Simulation summary

GaN(10-10) fully covered with Ga-NH2 and N-H groups (one NH2 per top Ga, one H per top N), Cl atom (in ClMoO2; bonded to Mo) of the adsorbed product of the step N-H* + MoO2Cl2 → N-MoO2Cl* + HCl, coverage = 1.01/nm2 / HSE06 ΔSCF on r²SCAN+rVV10 geometries (remark: its lab check passed, but had no case like this; the product may have lower forms) / BE(Cl 2p3/2) relative to E_vac of the surface prior to adsorption (single-line experimental calibration): 202.57 eV